{"formula": "SrSn5Te6", "sg": "C2/m", "xc": "rev-vdW-DF2", "volume [Å³/atom]": 34.3}
{"formula": "trigonal TeBiBr", "sg": "P3m1, No. 156", "xc": "r2SCAN+D3(BJ)", "volume [Å³/atom]": 35.2}
{"formula": "SnSiC", "sg": "Imm2", "xc": "vdW-DF-cx", "density of states within about 0.2 eV of the Fermi level [states/eV per atom]": 0.214}
{"formula": "trigonal CaInAlGe2", "sg": "P3m1, No. 156", "case": "cell parameters taken from SrInAlGe2", "xc": "HSE06 hybrid DFT", "lowest optical phonon at the zone centre (negative if imaginary) [cm⁻¹]": 57.92}
{"formula": "Cd2MgHg2ZnS6", "sg": "Cm", "xc": "LC-ωPBE", "remark": "doubtful: it includes the strain energy of another functional's geometry", "energy of mixing from Cd2Hg3ZnS6 and Cd2Mg3ZnS6 in the Cm structure [meV/atom]": 3.738}
{"formula": "tetragonal Ga3PAs2", "sg": "I4/mmm, No. 139", "xc": "DFT (PBEsol)", "lowest optical phonon at the zone centre (negative if imaginary) [cm⁻¹]": 35.61}
{"formula": "rhombohedral TaPd3", "sg": "R-3m, No. 166", "xc": "BLYP", "density of states within about 0.4 eV of the Fermi level [states/eV per atom]": 1.373}
{"formula": "rhombohedral Sr2SI2", "sg": "R-3m, No. 166", "xc": "vdW-DF-cx", "mean electron mass [m_e]": 0.70}
{"formula": "tetragonal Mg2PbSiSb4", "sg": "I-4, No. 82", "case": "(001) in-plane biaxial strain of +0.8%", "xc": "vdW-DF2", "energy relative to the unstrained cell [meV/atom]": 0.582, "mean in-plane stress, positive in tension [GPa]": 0.311}
{"formula": "VTa2W3", "sg": "P4/mmm", "xc": "PET-MAD-S 1.6 (machine-learned potential)", "lowest optical phonon at the zone centre (negative if imaginary) [cm⁻¹]": 69.66}
{"formula": "tetragonal Zn3In", "sg": "I4/mmm, No. 139", "xc": "r2SCAN meta-GGA", "density of states within about 0.2 eV of the Fermi level [states/eV per atom]": 0.283}
{"formula": "Mg7ZnGe4", "sg": "P-43m", "xc": "DFT-LDA", "energy of formation [eV/atom]": -0.25}
{"formula": "hexagonal CsS", "sg": "P-6m2, No. 187", "xc": "DD-RSH-CAM", "theoretical band gap [eV]": 3.67}
{"formula": "orthorhombic FrPdO2", "sg": "Cmcm, No. 63", "xc": "HISS", "theoretical band gap [eV]": 0.00}
{"formula": "orthorhombic HfTi2N2", "sg": "Immm, No. 71", "xc": "DFT (PBEsol)", "energy of formation [eV/atom]": -1.68}
{"formula": "tetragonal SrZn4Si3", "sg": "P4/mmm, No. 123", "case": "cell parameters taken from CaZn4Si3", "xc": "optB88-vdW", "theoretical band gap [eV]": 0.00}
{"formula": "Ta3Nb3As3Sb2P", "sg": "C2", "case": "-2.25% biaxial strain in the (001) plane", "xc": "DFT-LDA", "energy relative to the unstrained cell [meV/atom]": 24.86, "mean in-plane stress, positive in tension [GPa]": -10.21}
{"formula": "orthorhombic CsBrF2", "sg": "Pnnm, No. 58", "case": "at a pressure of 2 GPa", "xc": "r2SCAN+D4", "volume [Å³/atom]": 23.4}
{"formula": "orthorhombic LuHfZr2", "sg": "Cmmm, No. 65", "case": "cell parameters taken from ScHfZr2", "xc": "HSE12s", "density of states within about 0.2 eV of the Fermi level [states/eV per atom]": 1.140, "mean Fermi velocity [10⁵ m/s]": 4.145}
{"formula": "monoclinic Pb2Te5", "sg": "C2/m, No. 12", "xc": "r2SCAN meta-GGA", "theoretical band gap [eV]": 0.62}
{"formula": "orthorhombic ordered Mg0.5Cd0.5Se", "sg": "Pmn2_1, No. 31", "xc": "DFT (PBEsol)", "lowest optical phonon at the zone centre (negative if imaginary) [cm⁻¹]": 41.98}
{"formula": "tetragonal BaGa2SiN4", "sg": "I-42m, No. 121", "xc": "PET-MAD-S 1.6 (machine-learned potential)", "bulk modulus [GPa]": 146}
{"formula": "ZrTi5W2Zn4", "sg": "I4/mmm", "xc": "PET-OMat-S (machine-learned potential)", "elastic constant C44 [GPa]": 58.47, "Poisson's ratio (Hill average)": 0.327, "longitudinal speed of sound in a polycrystal [km/s]": 4.762, "transverse speed of sound in a polycrystal [km/s]": 2.415, "elastic Debye temperature [K]": 316.9}
{"formula": "triclinic Cd4Hg2S4TeSe", "sg": "P1, No. 1", "case": "(001) in-plane biaxial strain of +1.5%", "xc": "r2SCAN meta-GGA", "longest distance from Cd to its first shell of neighbours [Å]": 2.821, "strain normal to the (001) plane [%]": -1.461}